baddeleyite-type HfO2, La-on-Hf substitution complexed with a Ta-on-Hf substitution, charge -1, spin 1/2, about C1 symmetry, nucleus: O with 1 Ta at 2.04 Å and 2 Hf at 2.08 to 2.13 Å, 2.04 Å from the atom with the most spin by DD-PBE0 on HSE06 geometries => ¹⁷O A_iso 3.63 MHz, uniaxial hyperfine constant b of the oxygen-17 nucleus (A∥ = a + 2b) -3.41 MHz, Voronoi spin population of the atom 0.036 electrons